Computed values

| Crystal | Case | Functional | Remark | Result |
|---|---|---|---|---|
| 4-layer stack of BN in Ab Bc Ab Bc stacking | sites lettered from the bottom, anions in capitals, doped by two symmetric gates, carriers at 300 K, atoms held fixed, steps are vacuum above minus below, each extrapolated to the plane midway between the outermost atoms | r2SCAN+rVV10 | this method missed its lab check | electrostatic potential difference across the stack at a hole concentration of 3×10¹³ cm⁻² 15.0 mV; electrostatic potential difference across the stack at a hole concentration of 1×10¹³ cm⁻² 42.5 mV; electrostatic potential difference across the stack at a hole concentration of 0.3×10¹³ cm⁻² 80.5 mV; potential step at zero carrier density 115.8 mV |
| stack of 3 H-MoTe<sub>2</sub> monolayers arranged as AbA CaC AbA | sites lettered from the bottom, anions in capitals, doped by two symmetric gates, carriers at 300 K, atoms held fixed, steps are vacuum above minus below, each extrapolated to the plane midway between the outermost atoms | LDA | the same calculation in r2SCAN+rVV10 missed its lab check | electrostatic potential difference across the stack at a hole concentration of 3×10¹³ cm⁻² 0.0 mV; electrostatic potential difference across the stack at a hole concentration of 1×10¹³ cm⁻² 0.0 mV; electrostatic potential difference across the stack at a hole concentration of 0.3×10¹³ cm⁻² 0.0 mV; potential step at zero carrier density 0.0 mV; step in electrostatic potential with 0.3×10¹³ excess electrons per cm² 0.0 mV; step in electrostatic potential with 1×10¹³ excess electrons per cm² 0.0 mV |
| AbA-CaC-AbA polytype of 3-layer WS<sub>2</sub> | sites lettered from the bottom, anions in capitals, doped by two symmetric gates, carriers at 300 K, atoms held fixed, steps are vacuum above minus below, each extrapolated to the plane midway between the outermost atoms | rev-vdW-DF2 with spin-orbit coupling | the same calculation in r2SCAN+rVV10 missed its lab check | electrostatic potential difference across the stack at a hole concentration of 3×10¹³ cm⁻² 0.0 mV; electrostatic potential difference across the stack at a hole concentration of 1×10¹³ cm⁻² 0.0 mV; electrostatic potential difference across the stack at a hole concentration of 0.3×10¹³ cm⁻² 0.0 mV; potential step at zero carrier density 0.0 mV; step in electrostatic potential with 0.3×10¹³ excess electrons per cm² 0.0 mV; step in electrostatic potential with 1×10¹³ excess electrons per cm² 0.0 mV |
| AbA-CaC-AbA polytype of 3-layer MoSe<sub>2</sub> | sites lettered from the bottom, anions in capitals, doped by two symmetric gates, carriers at 300 K, atoms held fixed, steps are vacuum above minus below, each extrapolated to the plane midway between the outermost atoms | rev-vdW-DF2 | the same calculation in r2SCAN+rVV10 missed its lab check | electrostatic potential difference across the stack at a hole concentration of 3×10¹³ cm⁻² 0.0 mV; electrostatic potential difference across the stack at a hole concentration of 1×10¹³ cm⁻² 0.0 mV; electrostatic potential difference across the stack at a hole concentration of 0.3×10¹³ cm⁻² 0.0 mV; potential step at zero carrier density 0.0 mV; step in electrostatic potential with 0.3×10¹³ excess electrons per cm² 0.0 mV; step in electrostatic potential with 1×10¹³ excess electrons per cm² 0.0 mV |
| bilayer GaS (parallel, AbbA BccB stacking) | sites lettered from the bottom, anions in capitals, doped by two symmetric gates, carriers at 300 K, atoms held fixed, steps are vacuum above minus below, each extrapolated to the plane midway between the outermost atoms | rev-vdW-DF2 with spin-orbit coupling | the same calculation in r2SCAN+rVV10 missed its lab check | electrostatic potential difference across the stack at a hole concentration of 3×10¹³ cm⁻² -10.4 mV; electrostatic potential difference across the stack at a hole concentration of 1×10¹³ cm⁻² -13.9 mV; electrostatic potential difference across the stack at a hole concentration of 0.3×10¹³ cm⁻² -15.7 mV; potential step at zero carrier density -16.6 mV; step in electrostatic potential with 0.3×10¹³ excess electrons per cm² -13.1 mV; step in electrostatic potential with 1×10¹³ excess electrons per cm² -7.2 mV |
| antiparallel WSe<sub>2</sub>/MoSe<sub>2</sub> van der Waals bilayer with stacking sequence AbA/CbC (bottom layer first) | sites lettered from the bottom, anions in capitals, strained to a common lattice, doped by two symmetric gates, carriers at 300 K, atoms held fixed, steps are vacuum above minus below, each extrapolated to the plane midway between the outermost atoms | rev-vdW-DF2 | the same calculation in r2SCAN+rVV10 missed its lab check | electrostatic potential difference across the stack at a hole concentration of 3×10¹³ cm⁻² -111.0 mV; electrostatic potential difference across the stack at a hole concentration of 1×10¹³ cm⁻² -70.4 mV; electrostatic potential difference across the stack at a hole concentration of 0.3×10¹³ cm⁻² -49.9 mV; potential step at zero carrier density -38.9 mV; step in electrostatic potential with 0.3×10¹³ excess electrons per cm² -52.5 mV; step in electrostatic potential with 1×10¹³ excess electrons per cm² -80.4 mV |
| an antiparallel bilayer of SnSe2 in AbC AcB stacking | sites lettered from the bottom, anions in capitals, doped by two symmetric gates, carriers at 300 K, atoms held fixed, steps are vacuum above minus below, each extrapolated to the plane midway between the outermost atoms | r2SCAN+rVV10 | this method missed its lab check | electrostatic potential difference across the stack at a hole concentration of 3×10¹³ cm⁻² 2.3 mV; electrostatic potential difference across the stack at a hole concentration of 1×10¹³ cm⁻² 8.0 mV; electrostatic potential difference across the stack at a hole concentration of 0.3×10¹³ cm⁻² 13.1 mV; potential step at zero carrier density 16.8 mV; step in electrostatic potential with 0.3×10¹³ excess electrons per cm² 10.6 mV; step in electrostatic potential with 1×10¹³ excess electrons per cm² -0.7 mV |
| a bilayer of α-In2Se3-type In2S3 (fourfold side down) on α-In2Se3-type In2S3 (fourfold side up) in AcBbA BcCaB stacking | sites lettered from the bottom, anions in capitals, doped by two symmetric gates, carriers at 300 K, atoms held fixed, steps are vacuum above minus below, each extrapolated to the plane midway between the outermost atoms | rev-vdW-DF2 | the same calculation in r2SCAN+rVV10 missed its lab check | electrostatic potential difference across the stack at a hole concentration of 3×10¹³ cm⁻² 1.7 mV; electrostatic potential difference across the stack at a hole concentration of 1×10¹³ cm⁻² 3.1 mV; electrostatic potential difference across the stack at a hole concentration of 0.3×10¹³ cm⁻² 5.8 mV; potential step at zero carrier density 10.4 mV; step in electrostatic potential with 0.3×10¹³ excess electrons per cm² 8.9 mV; step in electrostatic potential with 1×10¹³ excess electrons per cm² 5.3 mV |
| antiparallel bilayer PtS<sub>2</sub> with AbC AcB stacking | sites lettered from the bottom, anions in capitals, doped by two symmetric gates, carriers at 300 K, atoms held fixed, steps are vacuum above minus below, each extrapolated to the plane midway between the outermost atoms | LDA | the same calculation in r2SCAN+rVV10 missed its lab check | electrostatic potential difference across the stack at a hole concentration of 3×10¹³ cm⁻² 130.7 mV; electrostatic potential difference across the stack at a hole concentration of 1×10¹³ cm⁻² 136.7 mV; electrostatic potential difference across the stack at a hole concentration of 0.3×10¹³ cm⁻² 138.7 mV; potential step at zero carrier density 139.9 mV; step in electrostatic potential with 0.3×10¹³ excess electrons per cm² 136.7 mV; step in electrostatic potential with 1×10¹³ excess electrons per cm² 129.6 mV |
| 4-layer stack of InSe in AbbA BccB CaaC AbbA stacking | sites lettered from the bottom, anions in capitals, doped by two symmetric gates, carriers at 300 K, atoms held fixed, steps are vacuum above minus below, each extrapolated to the plane midway between the outermost atoms | r2SCAN+rVV10 | this method missed its lab check | electrostatic potential difference across the stack at a hole concentration of 3×10¹³ cm⁻² -6.7 mV; electrostatic potential difference across the stack at a hole concentration of 1×10¹³ cm⁻² -4.3 mV; electrostatic potential difference across the stack at a hole concentration of 0.3×10¹³ cm⁻² -2.9 mV; potential step at zero carrier density -2.1 mV; step in electrostatic potential with 0.3×10¹³ excess electrons per cm² -5.2 mV; step in electrostatic potential with 1×10¹³ excess electrons per cm² -10.4 mV |
| antiparallel bilayer HfSe<sub>2</sub> with AbC AcB stacking | sites lettered from the bottom, anions in capitals, doped by two symmetric gates, carriers at 300 K, atoms held fixed, steps are vacuum above minus below, each extrapolated to the plane midway between the outermost atoms | rev-vdW-DF2 | the same calculation in r2SCAN+rVV10 missed its lab check | electrostatic potential difference across the stack at a hole concentration of 3×10¹³ cm⁻² 40.8 mV; electrostatic potential difference across the stack at a hole concentration of 1×10¹³ cm⁻² 51.3 mV; electrostatic potential difference across the stack at a hole concentration of 0.3×10¹³ cm⁻² 67.1 mV; potential step at zero carrier density 80.4 mV; step in electrostatic potential with 0.3×10¹³ excess electrons per cm² 60.7 mV; step in electrostatic potential with 1×10¹³ excess electrons per cm² 37.4 mV |
| parallel-stacked bilayer WSi<sub>2</sub>N<sub>4</sub> (AbBcBbA BcCaCcB) | sites lettered from the bottom, anions in capitals, doped by two symmetric gates, carriers at 300 K, atoms held fixed, steps are vacuum above minus below, each extrapolated to the plane midway between the outermost atoms | r2SCAN+rVV10 | this method missed its lab check | electrostatic potential difference across the stack at a hole concentration of 3×10¹³ cm⁻² 12.7 mV; electrostatic potential difference across the stack at a hole concentration of 1×10¹³ cm⁻² 38.5 mV; electrostatic potential difference across the stack at a hole concentration of 0.3×10¹³ cm⁻² 87.4 mV; potential step at zero carrier density 133.7 mV; step in electrostatic potential with 0.3×10¹³ excess electrons per cm² 77.9 mV; step in electrostatic potential with 1×10¹³ excess electrons per cm² 37.4 mV |
| 0°-aligned heterobilayer with a MoS<sub>2</sub> bottom layer, a WS<sub>2</sub> top layer and the stacking sequence AbA CaC | sites lettered from the bottom, anions in capitals, strained to a common lattice, doped by two symmetric gates, carriers at 300 K, atoms held fixed, steps are vacuum above minus below, each extrapolated to the plane midway between the outermost atoms | rev-vdW-DF2 | the same calculation in r2SCAN+rVV10 missed its lab check | electrostatic potential difference across the stack at a hole concentration of 3×10¹³ cm⁻² 119.8 mV; electrostatic potential difference across the stack at a hole concentration of 1×10¹³ cm⁻² 106.0 mV; electrostatic potential difference across the stack at a hole concentration of 0.3×10¹³ cm⁻² 100.2 mV; potential step at zero carrier density 97.5 mV; step in electrostatic potential with 0.3×10¹³ excess electrons per cm² 119.7 mV; step in electrostatic potential with 1×10¹³ excess electrons per cm² 159.0 mV |
| double-layer α-In<sub>2</sub>Se<sub>3</sub> with an AcBbA lower layer (4-fold side up) and a BcCaB upper layer (4-fold side down) | sites lettered from the bottom, anions in capitals, doped by two symmetric gates, carriers at 300 K, atoms held fixed, steps are vacuum above minus below, each extrapolated to the plane midway between the outermost atoms | r2SCAN+rVV10 | this method missed its lab check | electrostatic potential difference across the stack at a hole concentration of 3×10¹³ cm⁻² 0.7 mV; electrostatic potential difference across the stack at a hole concentration of 1×10¹³ cm⁻² 0.7 mV; electrostatic potential difference across the stack at a hole concentration of 0.3×10¹³ cm⁻² 0.3 mV; potential step at zero carrier density -0.5 mV; step in electrostatic potential with 0.3×10¹³ excess electrons per cm² -1.7 mV; step in electrostatic potential with 1×10¹³ excess electrons per cm² -4.2 mV |